DFT results

Task: estimate the GGA-PBEsol result for Cs3Ag3Sb2 [R-3m] (temperature: 600, doping: 19).
Answer: electron conductivity effective mass at 600 K and a carrier concentration of 10¹⁹ cm⁻³ 0.46 m0, electron Fermi-surface complexity factor (carrier density 10¹⁹ cm⁻³, T = 600 K) 2.2, n-type PF_max (best axis, 600 K, τ = 10 fs) 51.3 μW/(cm K²), conductivity mass of holes (p = 10¹⁹ cm⁻³, T = 600 K) 1.04 m0, N_v*K* (p-type, 10¹⁹ cm⁻³, 600 K) 3.2 and best-axis power factor S²σ at optimal hole doping at 600 K for a relaxation time of 10 fs 31.2 μW/(cm K²)